Simulation summary

CuZnS2 (P3m1) by PET-OMat-S (machine-learned potential) -> softest optical mode frequency at q = 0 (negative if unstable) 66.74 1/cm
rhombohedral Ti4CrFe2Ni (R3m, No. 160) by PET-OMat-S (machine-learned potential) -> softest optical mode frequency at q = 0 (negative if unstable) 156.5 1/cm